DFT results

At the transition-state theory on HSE06-D3(BJ)//r²SCAN+rVV10 level, the reaction O-H* + MoO2Cl2 → O-MoO2Cl* + HCl at a full inhibitor layer of pinacolborane (bound by HBpin + H* → BC6H12O2* + H2; 2.8 per nm²) on amorphous SiO₂ with 4.1 OH/nm² (A = 1.45 nm², P = 10 Pa) (remark: not checked against measurements; one patch of a glass that a learned potential made; the reference layer relaxed to a lower form; the slab has a lower form; with estimated vibrations) shows a log10 of the net turnover frequency in s⁻¹ at 250 °C, neglecting competing reactions of -13.0, a log10 of the net turnover frequency in s⁻¹ at 400 °C, neglecting competing reactions of -10.2 and a log10 of the net turnover frequency in s⁻¹ at 550 °C, neglecting competing reactions of -8.3.